DFT results

According to r2SCAN, BaMoO3 in R-3m has a density of states within about 0.4 eV of the Fermi level of 0.382 states/eV per atom, a spin polarisation near the Fermi level of 30.10 % and a largest spin moment on one atom of 1.025 μB.
At the HSE06 level, neutral Mn on the Ga site in GaZnMn₄C₂ in P6̄m2, No. 187 (calculated in a cell of 32 atoms) shows a density of states within about 0.4 eV of the Fermi level of 0.254 states/eV per atom, a spin polarisation near the Fermi level of -6.57 %, a net spin moment of the cell of 48.09 μB and a largest spin moment on one atom of 4.112 μB.
At the HSE06 level, Ga₂Ta₄N in Pbam, No. 55 shows a density of states within about 0.4 eV of the Fermi level of 0.294 states/eV per atom.
According to rev-vdW-DF2, a neutral Mg-site vacancy in Cu₄TiMg in F4̄3m, No. 216 (calculated in a cell of 24 atoms) has a density of states within about 0.4 eV of the Fermi level of 0.742 states/eV per atom.
At the BEEF-vdW level, Cd replacing Cu in ZnCu₂AgSc₄ in R3̄m, No. 166 (1/8 substitution) shows a density of states within about 0.4 eV of the Fermi level of 0.953 states/eV per atom.
At the PBEsol level, Ti₄C₃N in Pm3̄m, No. 221 shows a density of states within about 0.4 eV of the Fermi level of 0.247 states/eV per atom.
According to r2SCAN+D3(BJ)-ATM+SOC, neutral Ti on the Ge site in VTi₂Ge₂ in P4/mbm, No. 127 (calculated in a cell of 30 atoms) has a density of states within about 0.4 eV of the Fermi level of 0.657 states/eV per atom.
According to r2SCAN+SOC, Al replacing Ag in Ag₃Pt in Pm3̄m, No. 221 (1/24 substitution) has a density of states within about 0.4 eV of the Fermi level of 0.260 states/eV per atom.
At the r2SCAN+SOC level, Bi substituting for As in Cu3AsSSe3 in Cm (1 in 4) shows a density of states within about 0.4 eV of the Fermi level of 0.399 states/eV per atom.
According to PBEsol, NiLu₂BaO₅ in Immm, No. 71 has a density of states within about 0.4 eV of the Fermi level of 0.247 states/eV per atom, a spin polarisation near the Fermi level of -55.96 % and a largest spin moment on one atom of 0.884 μB.
At the optB86b-vdW level, WC-type zirconium monotelluride shows a density of states within about 0.4 eV of the Fermi level of 0.282 states/eV per atom.
According to HSE12, Ta4FeZn in P4/mcc has a density of states within about 0.4 eV of the Fermi level of 0.635 states/eV per atom.